compound & symmetry & case & functional & site-to-site spread in ¹²¹Sb Mössbauer isomer shift (max − min) [mm/s] & ¹²¹Sb quadrupole coupling constant [mm/s] \\
\hline
trigonal SnSbSe$_{2}$S$_{2}$ & P$\bar{3}$m1, no. 164 & element: Sb & r2SCAN+rVV10 & 0.28 & 1.16 \\